amorphous SiO$_{2}$ surface bearing 4.1 OH groups per nm², reaction OH* + Si(OH)(OtBu)3 → C12H27O4Si* + H2O (Si(OH)(OtBu)3 = tris(tert-butoxy)(hydroxy)silane), 1.45 nm² cell, gas at 10 Pa
functional: transition-state theory on ωB97M-V//r2SCAN+rVV10
remark: r2SCAN+rVV10 missed its lab check on sticking probabilities; one patch of a glass that a learned potential made; the slab has a lower form; with estimated vibrations
log10 of the net rate per site in s⁻¹, ignoring competing reactions (150 °C): -4.7
log10 of the net rate per site in s⁻¹, ignoring competing reactions (250 °C): -2.8
log10 of the net rate per site in s⁻¹, ignoring competing reactions (350 °C): -2.9
log10 of the net rate per site in s⁻¹, ignoring competing reactions (450 °C): -2.9